Simulation summary

| Crystal | Space group | Case | Theory | Result | experiment |
|---|---|---|---|---|---|
| Zn<sub>2</sub>Cd<sub>2</sub>SeTe<sub>3</sub> | Pm, No. 6 | neutral oxygen in an interstitial position, simulation box of 32 atoms | PBEsol+U | calculated max. energy gap near E<sub>F</sub> 0.821 eV; calculated E<sub>LUMO</sub> − E<sub>HOMO</sub> 0.821 eV | - |
| Zn<sub>4</sub>MgO<sub>5</sub> | Immm, No. 71 | substitutional nickel impurity at the zinc site (site 2 of 2), on 1 of 20 sublattice sites | LC-ωPBE | calculated max. energy gap near E<sub>F</sub> 8.562 eV; calculated E<sub>LUMO</sub> − E<sub>HOMO</sub> 8.562 eV; net μ<sub>spin</sub> per cell 2 μB; largest atomic spin magnetic moment 1.729 μB | Zn0.8Mg0.2O (alloy, wurtzite, P63mc): optical gap = 3.75 eV (film, 300 K, nominal composition, Mg fraction 0.1725 by EDX, Tauc plot of absorption) |
| In2AlP3 | Pm | - | r²SCAN+D3(BJ)-ATM | calculated max. energy gap near E<sub>F</sub> 1.805 eV; calculated E<sub>LUMO</sub> − E<sub>HOMO</sub> 1.805 eV | - |
| MgB<sub>2</sub>S<sub>4</sub> | I4/m, No. 87 | - | WC | calculated max. energy gap near E<sub>F</sub> 2.073 eV; calculated E<sub>LUMO</sub> − E<sub>HOMO</sub> 2.073 eV | - |